Calculated properties

| Formula | Space group | Case | Functional | Work function [eV] |
|---|---|---|---|---|
| Sr7Bi23O40 | C2/m | (100) surface | r²SCAN+rVV10 | 2.18 |
| (11-20) Ti4Co3 surface | R-3 | - | DFT (r2SCAN) | 3.62 |
| Sm2Pd2In | P4/mbm | (100) surface | DFT (r2SCAN) | 3.81 |
| (150) Hf2CuSi4 surface | Cmcm | - | DFT (r2SCAN) | 4.61 |
| Gd3Pt | Pnma | (110) surface | DFT (r2SCAN) | 3.29 |
| (001) Sr4Ag3Mn2O4S4 surface | Ibam | - | DFT (r2SCAN) | 4.71 |
| (101) Sc4Pt3Al16 surface | P4/mmm | - | DFT (r2SCAN) | 4.44 |
| (310) Hf4TaN5 surface | I4/m | - | DFT (r2SCAN) | 2.32 |
| (100) Hf5O2 surface | C2/c | - | DFT (r2SCAN) | 3.43 |
| (11-22) AuPb surface | P63/mmc | - | DFT (r2SCAN) | 3.92 |
| PtAu7 | Fm-3m | (110) surface | DFT (r2SCAN) | 5.14 |
| (10-11) HoMg2Co9 surface | R-3m | - | DFT (r2SCAN) | 3.38 |
| (0001) D019 Fe3Ge surface | - | - | DFT (r2SCAN) | 4.70 |
| (10-1) LaMg3Ir surface | P21/m | - | DFT (r2SCAN) | 3.12 |
| (041) W3B surface | Cmcm | - | DFT (r2SCAN) | 4.45 |
| (101) SrPd2Au4 surface | I4/mmm | - | DFT (r2SCAN) | 3.32 |
| Pd4GeSb | Pnma | (111) surface | DFT (r2SCAN) | 4.58 |
| Hf2Sn | Pnma | (101) surface | r²SCAN+rVV10 | 4.24 |
| (121) Nb2CuSi2 surface | Immm | - | DFT (r2SCAN) | 4.34 |
| (001) Fe2Ni9Sb surface | P4/mmm | - | DFT (r2SCAN) | 4.45 |
| Ho2Ni2Al | Immm | (011) surface, no spin | DFT (r2SCAN) | 2.97 |
| (041) Sr3In2Ge surface | Cmcm | - | r²SCAN+rVV10 | 2.93 |
| (101) MgSn surface | P4/mmm | - | DFT (r2SCAN) | 3.89 |
| (10-10) ordered PdIn0.5Ga0.5 surface | P63/mmc | - | DFT (r2SCAN) | 4.11 |